PBEsol predicts that a (10-10) film of Sr2CaAg6 (about 7 Å thick ({11-20} on the underlying hexagonal axes), with Au for the outermost Ag) (remark: doubtful: the k-mesh, or the interpolation on it, may be too coarse) has a work function of 3.49 eV.
HSE06+D3(BJ) predicts that MgSb4Te7 (P-3m1) has a calculated widest gap near the Fermi level of 0.576 eV and a calculated gap between filled and empty levels of 0.576 eV.
PBEsol gives a (101)-oriented film of Sr2YCu3O6 (about 11 Å thick (on the ordered crystal's own axes)) a calculated band gap of 0.00 eV.
HSEsol predicts that a neutral Hf antisite on the Sn site in a sheet of Hf2SnSe6 (36-atom cell) has a calculated widest gap near the Fermi level of 0.920 eV and a calculated gap between filled and empty levels of 0.920 eV.